With r2SCAN+rVV10, we obtain for a cubic HfO2 (111) slab model (space group P-43m, 4 cation layers, no substrate) (bare, held to its symmetry) (remark: this method missed its lab check; keeps its phase only while its symmetry is held) a cation layer 1–2 spacing change vs. bulk (layer 1 on the higher-E_vac side) of -1.8 %, a cation layer 2–3 spacing change vs. bulk (layer 1 on the higher-E_vac side) of 0.1 % and a cation layer 3–4 spacing change vs. bulk (layer 1 on the higher-E_vac side) of -1.9 %.